First-principles data

Task: estimate the DFT (PBEsol) result for barium zirconium palladium oxide (Ba2ZrPdO6) in Fm-3m.
Answer: heat of formation -2.47 eV atom⁻¹

Task: estimate the HSE06 hybrid DFT result for KLuTe2 in R-3m (remark: doubtful: it includes the strain energy of another functional's geometry).
Answer: heat of formation -1.55 eV atom⁻¹